Simulation summary

We ran r2SCAN on tetragonal YMg2Pd5 in I4/mmm and found that its Y 4d orbital occupancy per atom is 2.0, its occupied Y 4d band center relative to the Fermi level is -2.90 eV, its Pd 4d orbital occupancy per atom is 9.5 and its occupied Pd 4d band center relative to the Fermi level is -2.95 eV.

We ran r2SCAN on orthorhombic Ti3RuO8 in Immm and found that its Ti 3d orbital occupancy per atom is 1.9, its occupied Ti 3d band center relative to the Fermi level is -5.19 eV, its Ru 4d orbital occupancy per atom is 5.8, its occupied Ru 4d band center relative to the Fermi level is -3.97 eV, its O 2p orbital occupancy per atom is 4.9 and its occupied O 2p band center relative to the Fermi level is -4.48 eV.

We ran r2SCAN on cubic MgZrRuSn in F-43m and found that its Zr 4d orbital occupancy per atom is 3.4, its barycentre of the filled part of the Zr 4d band referenced to the valence band edge E_v is -1.89 eV, its Ru 4d orbital occupancy per atom is 7.6, its barycentre of the filled part of the Ru 4d band referenced to the valence band edge E_v is -1.90 eV, its Sn 5s orbital occupancy per atom is 1.3 and its barycentre of the filled part of the Sn 5s band referenced to the valence band edge E_v is -8.40 eV.

When ZnNiTi(PO4)3 in R3c is calculated with r²SCAN+U, the P 3p orbital occupancy per atom is 1.0, the occupied P 3p band center relative to the Fermi level is -5.55 eV, the O 2p orbital occupancy per atom is 5.0 and the occupied O 2p band center relative to the Fermi level is -3.40 eV.

When monoclinic Cs3Pr2DyS6 in C2/m is calculated with r²SCAN+rVV10, the Cs 5p orbital occupancy per atom is 6.0, the barycentre of the filled part of the Cs 5p band referenced to the valence band edge E_v is -7.82 eV, the Pr 5d orbital occupancy per atom is 1.8, the Dy 5d orbital occupancy per atom is 1.7, the S 3p orbital occupancy per atom is 4.9 and the barycentre of the filled part of the S 3p band referenced to the valence band edge E_v is -1.21 eV.

When cubic ordered W0.375Mo0.625 in Im-3m is calculated with r2SCAN, the W 5d orbital occupancy per atom is 4.8, the occupied W 5d band center relative to the Fermi level is -3.07 eV, the Mo 4d orbital occupancy per atom is 5.2 and the occupied Mo 4d band center relative to the Fermi level is -3.02 eV.

We ran r²SCAN+rVV10 on tetragonal Sr4SbTe2Br in I4/mmm and found that its Sb 5s orbital occupancy per atom is 1.8, its barycentre of the filled part of the Sb 5s band referenced to the valence band edge E_v is -7.62 eV, its Sb 5p orbital occupancy per atom is 5.0, its barycentre of the filled part of the Sb 5p band referenced to the valence band edge E_v is -0.59 eV, its Te 5s orbital occupancy per atom is 1.8 and its barycentre of the filled part of the Te 5s band referenced to the valence band edge E_v is -10.54 eV.

We ran r2SCAN on tetragonal Ba2RhH5 in I4mm and found that its Ba 5p orbital occupancy per atom is 6.0, its barycentre of the filled part of the Ba 5p band referenced to the valence band edge E_v is -13.87 eV, its Rh 4d orbital occupancy per atom is 8.5, its barycentre of the filled part of the Rh 4d band referenced to the valence band edge E_v is -2.77 eV, its H 1s orbital occupancy per atom is 1.4 and its barycentre of the filled part of the H 1s band referenced to the valence band edge E_v is -4.42 eV.

When cubic Cs4CaGe3Br12 in Im-3m is calculated with r²SCAN+rVV10, the Cs 5p orbital occupancy per atom is 6.0, the barycentre of the filled part of the Cs 5p band referenced to the valence band edge E_v is -8.03 eV, the Ge 4s orbital occupancy per atom is 1.9, the barycentre of the filled part of the Ge 4s band referenced to the valence band edge E_v is -6.78 eV, the Ge 4p orbital occupancy per atom is 1.7 and the Br 4p orbital occupancy per atom is 5.5.

We ran r2SCAN on orthorhombic Cs2LiAsO4 in Cmc21 and found that its O 2p orbital occupancy per atom is 5.1 and its barycentre of the filled part of the O 2p band referenced to the valence band edge E_v is -1.46 eV.

When monoclinic C13H18F3NO4 in P21 is calculated with r²SCAN+rVV10, the C 2p orbital occupancy per atom is 2.6, the barycentre of the filled part of the C 2p band referenced to the valence band edge E_v is -4.91 eV, the H 1s orbital occupancy per atom is 0.7, the barycentre of the filled part of the H 1s band referenced to the valence band edge E_v is -4.84 eV, the O 2p orbital occupancy per atom is 4.6 and the barycentre of the filled part of the O 2p band referenced to the valence band edge E_v is -3.30 eV.

We ran r²SCAN+rVV10 on CsLi2AcSb2 in P-3m1 and found that its Cs 5p orbital occupancy per atom is 6.0, its barycentre of the filled part of the Cs 5p band referenced to the valence band edge E_v is -9.41 eV, its Ac 6d orbital occupancy per atom is 2.0, its Ac 5f orbital occupancy per atom is 0.4, its barycentre of the filled part of the Ac 5f band referenced to the valence band edge E_v is -1.88 eV and its Sb 5s orbital occupancy per atom is 1.6.

We ran r2SCAN on tetragonal Ac2Fe3CoSi4 in P-4m2 and found that its Co 3d orbital occupancy per atom is 7.9, its occupied Co 3d band center relative to the Fermi level is -2.15 eV, its Si 3p orbital occupancy per atom is 3.0 and its occupied Si 3p band center relative to the Fermi level is -3.02 eV.

When triclinic C34H22N6O14Zn4 in P-1 is calculated with r²SCAN+rVV10, the N 2p orbital occupancy per atom is 3.3, the barycentre of the filled part of the N 2p band referenced to the valence band edge E_v is -5.48 eV, the H 1s orbital occupancy per atom is 0.7 and the barycentre of the filled part of the H 1s band referenced to the valence band edge E_v is -6.04 eV.

We ran r²SCAN+rVV10 on orthorhombic AgAuTe2 in Immm and found that its Te 5p orbital occupancy per atom is 4.3 and its occupied Te 5p band center relative to the Fermi level is -3.27 eV.

When tetragonal Cs7O2Br3 in I4/mmm is calculated with r²SCAN+rVV10, the Cs 5p orbital occupancy per atom is 5.9, the barycentre of the filled part of the Cs 5p band referenced to the valence band edge E_v is -9.47 eV, the O 2p orbital occupancy per atom is 5.5, the barycentre of the filled part of the O 2p band referenced to the valence band edge E_v is -0.66 eV, the Br 4p orbital occupancy per atom is 5.8 and the barycentre of the filled part of the Br 4p band referenced to the valence band edge E_v is -4.00 eV.

When monoclinic Ca5MnO6 in C2/m is calculated with r²SCAN+U, the Mn 3d orbital occupancy per atom is 5.2, the barycentre of the filled part of the Mn 3d band referenced to the valence band edge E_v is -2.46 eV, the O 2p orbital occupancy per atom is 5.4 and the barycentre of the filled part of the O 2p band referenced to the valence band edge E_v is -2.10 eV.

When tetragonal Li4OCl2 in I4/mmm is calculated with r2SCAN, the O 2p orbital occupancy per atom is 5.5, the barycentre of the filled part of the O 2p band referenced to the valence band edge E_v is -0.47 eV, the Cl 3p orbital occupancy per atom is 5.7 and the barycentre of the filled part of the Cl 3p band referenced to the valence band edge E_v is -2.67 eV.

When hexagonal LaAg2Zn3 in P6/mmm is calculated with r2SCAN, the La 5d orbital occupancy per atom is 2.8, the occupied La 5d band center relative to the Fermi level is -1.97 eV, the La 4f orbital occupancy per atom is 0.1, the occupied La 4f band center relative to the Fermi level is -2.10 eV, the Ag 4d orbital occupancy per atom is 9.8 and the occupied Ag 4d band center relative to the Fermi level is -5.34 eV.

We ran r²SCAN+U+rVV10 on triclinic NaFe2Br8 in P-1 and found that its Fe 3d orbital occupancy per atom is 5.9, its barycentre of the filled part of the Fe 3d band referenced to the valence band edge E_v is -5.38 eV, its Br 4p orbital occupancy per atom is 5.4 and its barycentre of the filled part of the Br 4p band referenced to the valence band edge E_v is -1.48 eV.

We ran r2SCAN on rhombohedral lanthanum magnesium titanate in R-3 and found that its La 5d orbital occupancy per atom is 1.1, its barycentre of the filled part of the La 5d band referenced to the valence band edge E_v is -2.47 eV, its La 4f orbital occupancy per atom is 0.2, its barycentre of the filled part of the La 4f band referenced to the valence band edge E_v is -1.55 eV, its Ti 3d orbital occupancy per atom is 1.9 and its barycentre of the filled part of the Ti 3d band referenced to the valence band edge E_v is -2.96 eV.

We ran r2SCAN on tetragonal Cu2HgO4 in I41/amd and found that its Cu 3d orbital occupancy per atom is 9.0, its barycentre of the filled part of the Cu 3d band referenced to the valence band edge E_v is -2.97 eV, its Hg 5d orbital occupancy per atom is 9.8, its barycentre of the filled part of the Hg 5d band referenced to the valence band edge E_v is -5.27 eV, its O 2p orbital occupancy per atom is 5.0 and its barycentre of the filled part of the O 2p band referenced to the valence band edge E_v is -3.22 eV.

We ran r2SCAN on hexagonal Zr3Ir2AuZn3 in P-62m and found that its Zn 3d orbital occupancy per atom is 9.9 and its occupied Zn 3d band center relative to the Fermi level is -7.33 eV.

When Ba3Au3As2 in Cmcm is calculated with r²SCAN+rVV10, the As 4p orbital occupancy per atom is 4.5 and the occupied As 4p band center relative to the Fermi level is -2.33 eV.

We ran r2SCAN on tetragonal Sr2Au5Zn2 in P4/mmm and found that its Au 5d orbital occupancy per atom is 9.8, its occupied Au 5d band center relative to the Fermi level is -4.53 eV, its Zn 3d orbital occupancy per atom is 10 and its occupied Zn 3d band center relative to the Fermi level is -7.51 eV.

We ran r2SCAN on monoclinic LaNb3O9 in C2/m and found that its O 2p orbital occupancy per atom is 4.8 and its barycentre of the filled part of the O 2p band referenced to the valence band edge E_v is -2.38 eV.

When orthorhombic K3AuPb4 in Pmmn is calculated with r2SCAN, the Pb 6p orbital occupancy per atom is 2.8 and the barycentre of the filled part of the Pb 6p band referenced to the valence band edge E_v is -1.60 eV.

We ran r2SCAN on orthorhombic Y3Cu6Ga5 in Immm and found that its Ga 4p orbital occupancy per atom is 2.6 and its occupied Ga 4p band center relative to the Fermi level is -2.83 eV.

We ran r2SCAN on BaLaCuSi3 in Fmmm and found that its Cu 3d orbital occupancy per atom is 9.7, its occupied Cu 3d band center relative to the Fermi level is -3.43 eV, its Si 3p orbital occupancy per atom is 3.2 and its occupied Si 3p band center relative to the Fermi level is -2.99 eV.

When monoclinic BiInS3 in P21/m is calculated with r²SCAN+rVV10, the S 3p orbital occupancy per atom is 4.6 and the barycentre of the filled part of the S 3p band referenced to the valence band edge E_v is -2.24 eV.

We ran r²SCAN+rVV10 on BaNbAs in P4/nmm and found that its Ba 5p orbital occupancy per atom is 6.0, its occupied Ba 5p band center relative to the Fermi level is -14.20 eV, its Nb 4d orbital occupancy per atom is 4.4, its occupied Nb 4d band center relative to the Fermi level is -2.07 eV, its As 4s orbital occupancy per atom is 1.6 and its occupied As 4s band center relative to the Fermi level is -11.11 eV.

When tetragonal CrMnRu4Ga2 in P4/mmm is calculated with r2SCAN, the Ga 4s orbital occupancy per atom is 1.1, the occupied Ga 4s band center relative to the Fermi level is -6.97 eV, the Ga 4p orbital occupancy per atom is 2.3 and the occupied Ga 4p band center relative to the Fermi level is -3.46 eV.